compound & symmetry & system & theory & surface energy [J m⁻²] \\
\hline
YCo2AsN & Cmcm & (001) surface, ending in half a plane of YAs over Co & r²SCAN & 1.59 \\
SrAs$_{2}$O$_{6}$(10-11) surface & P6$_{3}$/mcm & O-terminated, with O and As beneath & r²SCAN & 0.87 \\
Ti$_{2}$NiP$_{5}$(100) surface & Pnma & P-terminated, with P and TiNi beneath & r²SCAN & 1.36 \\
Y$_{2}$CuZn$_{2}$(20-1) surface & C2/m & Y$_{2}$Zn-terminated, with Zn beneath & r²SCAN & 1.02 \\
AgZnAl$_{2}$(10-11) surface & R-3m & terminated by half a layer of Zn, with Al beneath & r²SCAN & 0.84 \\
Cu$_{3}$VTe$_{3}$S(11-20) surface & R3m & CuTe-terminated, with CuVTeS beneath & r²SCAN & 0.56 \\
HgCdTeSe(11-20) surface & R3m & HgCdTeSe-terminated, with HgCdTeSe beneath & r2SCAN+rVV10 & 0.32 \\
Ti$_{8}$Al$_{4}$CN$_{3}$(10-10) surface & P-3m1 & terminated by 2 Al (out of Ti$_{4}$Al$_{2}$), with 4 Ti (out of Ti$_{4}$Al$_{2}$) and CN$_{3}$ beneath & r²SCAN & 1.91 \\
Pb$_{4}$Zr$_{3}$TiO$_{12}$(010) surface & Cm & terminated by half a layer of Pb$_{2}$Zr$_{2}$O$_{2}$, with O beneath & r²SCAN & 1.14 \\
Ta$_{2}$O$_{5}$(110) surface & Pmmn & O-terminated, with TaO beneath & r²SCAN & 0.79 \\
BaCo$_{2}$Ge$_{2}$(103) surface & I4/mmm & Co-terminated, with Ge beneath & r²SCAN & 0.87 \\
VRhAs(210) surface & Pnma & As-terminated, with V beneath & r²SCAN & 1.47 \\
BaC$_{8}$(001) surface & Fddd & terminated by half a layer of Ba, with 8 C beneath & r²SCAN & 0.52 \\
Ba$_{3}$Cd$_{2}$As$_{4}$(010) surface & C2/m & Ba$_{3}$Cd$_{2}$As$_{4}$-terminated, with Ba$_{3}$Cd$_{2}$As$_{4}$ beneath & r2SCAN+rVV10 & 0.87 \\
rock-salt TiN(111) surface & Fm-3m & terminated by half a layer of Ti, with N beneath & r²SCAN & 3.31 \\
TaW$_{7}$(211) surface & Im-3m & terminated by half a layer of W, with TaW$_{3}$ beneath & r²SCAN & 3.88 \\
CdI2-type SnSe$_{2}$(01-13) surface & - & Se-terminated, with Sn beneath & r2SCAN+rVV10 & 0.32 \\
Hf2CN & R-3m & (10-14) surface, ending in Hf2CN over Hf2CN & r²SCAN & 1.74 \\
eitelite Na$_{2}$Mg(CO$_{3}$)$_{2}$(0001) surface & - & Na-terminated, with CO$_{3}$ beneath & r²SCAN & 0.34 \\
CuMg$_{2}$V$_{2}$O$_{8}$(001) surface & P2$_{1}$/c & terminated by O (out of VO), with O, V (out of VO) and Mg beneath & r²SCAN & 0.97 \\
antiferroelectric NaCN(111) surface & Pmmn & N-terminated, with Na beneath & r²SCAN & 0.25 \\
CaMg$_{4}$Sn$_{2}$(100) surface & P4$_{2}$/mnm & terminated by half a layer of Ca, with Mg beneath & r²SCAN & 0.81 \\
LaSi2P6 & Cmc21 & (010) surface, ending in 3 P over LaP3 & r²SCAN & 0.71 \\
P(010) surface & Pmna & P-terminated, with P beneath & r2SCAN+rVV10 & 0.17 \\